Computed values

1. NbV₃O₁₀ [P1]: HSE06 (remark: doubtful: it includes the strain energy of another functional's geometry) energy relative to the composition-weighted average of Nb₂O₅ and V₂O₅ in their C2/c forms 0.496 meV per atom